First-principles data

The (100) surface of double perovskite WCaSr2O6 (P2_1/c, #14) was studied in r2SCAN, where its specific surface energy equals 1.20 J/m^2. Within r²SCAN+U+rVV10, the (101) surface of calcium ferrite (CaFe2O4) is found to have a specific surface energy of 1.59 J/m^2. orthorhombic Ca2SnO4 (calcium orthostannate) (Pbam, #55) was studied in G₀W₀@r²SCAN, where its calculated difference between the direct and fundamental G0W0 band gaps without excitonic effects equals 0.04 eV. monoclinic thallium zirconium telluride (Tl2ZrTe3) (P2_1/m, #11) was studied in G₀W₀@r²SCAN, where its calculated Eg (G0W0) equals 0.47 eV. Within r²SCAN+rVV10, LiBa3Sn3 (C2/m) is found to have a volume of 36.1 Å³/atom. orthorhombic La-Pt-Cu compound La2PtCu3 (Fmmm, #69) was studied in r2SCAN, where its bulk modulus B equals 84 GPa. tetragonal Ti-Al compound Ti3Al5 (P4/mmm, #123) (spin-paired calculation) was studied in r2SCAN, where its formation energy per atom equals -0.31 eV/atom. Within r²SCAN+rVV10, the (100) surface of orthorhombic samarium bismuth sulfide (SmBiS3) (Pnma, #62) is found to have a specific surface energy of 0.48 J/m^2.